Q: What does a collision-limit estimate on ωB97M-V//PBE0-D3(BJ) with Lindemann falloff give for the gas-phase reaction Ru(C6H6)(tmm) → Ru(C6H6) + tmm (tmm: trimethylenemethane) (remark: not checked against measurements; unsure, as CCSD(T) disagrees; a species has a lower, rearranged form)?
A: The log10 of an upper bound on the rate constant in s⁻¹ (300 °C, in 100 Pa of N2) is -22.2.

Task: estimate the HSE06 on r2SCAN geometries result for In₂O₃:Sn (Ia-3, 6.25% of In sites, [Sn] = 1.9×10²¹ cm⁻³) (neutral dopant in a periodic supercell, site coordinated by 6 O, undoped r2SCAN lattice parameters, site symmetry -3, without SOC) (remark: not checked against measurements; another form is close in energy, and other methods may prefer it).
Answer: Fermi level above the conduction band edge 1.775 eV